DFT results

an O vacancy next to 2 substitutional N on 2 neighboring O sites, near the interface of amorphous Al2O3 on amorphous InGaZnO4 (z = 0.2 Å into amorphous InGaZnO4, with z = 0 at interface 1) was studied in r2SCAN (remark: one site in one model; a metastable level in HSE06; the same calculation in HSE06 missed its lab check), where its thermodynamic charge-state transition energy (+1/0) measured from the valence band top of amorphous InGaZnO4 equals 1.02 eV. N on O's site with added F near the interface of amorphous SiO2 on amorphous InGaZnO4 (model 2) (3.5 Å into the amorphous InGaZnO4 from interface 1) was studied in r2SCAN (remark: one site in one model; the glass itself may hold the carrier; includes a wider rearrangement of the stack; the same calculation in HSE06 missed its lab check), where its thermodynamic charge-state transition energy (+1/-2) measured from the valence band top of amorphous InGaZnO4 equals 1.32 eV. an O vacancy with added H near the interface of amorphous HfO2 on amorphous InGaZnO4 (1.1 Å into the amorphous HfO2 from interface 1) was studied in r2SCAN (remark: one site in one model; one charge is only metastable; the passivant doesn't stay bonded at the defect; a nearby site is lower; a lower state of another sort isn't counted; includes a wider rearrangement of the stack; its depth differs with its charge; the same calculation in HSE06 missed its lab check), where its thermodynamic charge-state transition energy (+3/+2) measured from the valence band top of amorphous InGaZnO4 equals 4.31 eV.